Computed values

[r²SCAN+U] Ga4V2O9 (space group P-3c1) (remark: without scattering by spins): lattice thermal conductivity along the a axis at 300 K from the Boltzmann transport equation with r2SCAN+U = 4.78 W/m-K, lattice thermal conductivity along the b axis at 300 K (BTE, r2SCAN+U) = 4.78 W/m-K, r²SCAN+U Boltzmann transport lattice thermal conductivity κ_lat along [001] at 300 K = 7.78 W/m-K, largest principal value of the r2SCAN+U BTE lattice thermal conductivity tensor at 300 K = 7.78 W/m-K, r2SCAN+U BTE mean phonon thermal conductivity at 300 K neglecting phonon-isotope scattering = 5.83 W/m-K